According to r2SCAN+rVV10 fit to orders, mean field, Tl$_2$CrBr$_4$ (thallium chromium bromide) in Cmce has a T$_C$^MFA (total-energy mapping) of 717 K.

At the r2SCAN+U fit to orders, mean field level, Co$_2$Mn$_3$F$_{10}$ (cobalt manganese fluoride) in C2/m (transition: Curie) shows a T$_C$^MFA (total-energy mapping) of 75 K.

According to r2SCAN+U fit to orders, mean field, vanadium(III) oxyfluoride (VOF) in Pca2$_1$ has a T$_C$^MFA (total-energy mapping) of 345 K.

At the r2SCAN+U fit to orders, mean field level, perovskite dysprosium manganite shows a T$_C$^MFA (total-energy mapping) of 155 K.